Crystal, Symmetry, Case, Method, Remark, Result, experimental value
Hf2Ni2Au, P4/mbm, "(100) surface, 3.5 Å film", MS-PBEl, -, DOS within ~0.2 eV of EF 0.774 states/eV per atom, -
Ti2CoPd(110) surface, P4/mmm, 7.9 Å film, DFT (r2SCAN), doubtful, DOS within ~0.2 eV of EF 0.823 states/eV per atom; DOS spin polarization near EF 13.18 %; largest local magnetic moment (spin contribution) 1.437 μ_B, -
Au3CuIn, Pmmn, -, r2SCAN+SOC, -, DOS within ~0.2 eV of EF 0.347 states/eV per atom, -
Ba2Pt6SiAs, R-3m, "(11-20) surface, 6.7 Å film", DFT (PBEsol), -, DOS within ~0.2 eV of EF 0.548 states/eV per atom, -
elemental iron, Fm-3m, -, optB86b-vdW+SOC, doubtful, DOS within ~0.2 eV of EF 1.632 states/eV per atom; largest local magnetic moment (spin contribution) 0.024 μ_B, "Fe (γ (fcc), Fm-3m): ordered moment 0.7 μB (for Fe, approximate, metastable γ-Fe at low temperature)"
Al5S8(001) surface, F-43m, 14.7 Å film, DFT (r2SCAN), -, DOS within ~0.2 eV of EF 0.358 states/eV per atom, -
Ti3Ir(110) surface, Fm-3m, 8.8 Å film, rMS-RPBEl, -, DOS within ~0.2 eV of EF 1.529 states/eV per atom, -
RhIn2(111) surface, Fm-3m, 10.9 Å film, DFT (LDA), -, DOS within ~0.2 eV of EF 0.569 states/eV per atom, -